Within DFT (PBEsol), rhombohedral AlCo in R$\bar{3}$m is found to have an average volume per atom of 11.9 Å^3/atom.